Within DFT-LDA, Ti₂HfSiC₄ in P3m1, trigonal (remark: doubtful: it includes the strain energy of another functional's geometry) is found to have a formation energy of -0.1 eV/atom.
AlCoNO in Pmc2₁, orthorhombic was studied in TASK (remark: not the ground state), where its largest spin moment on one atom equals 2.622 μB.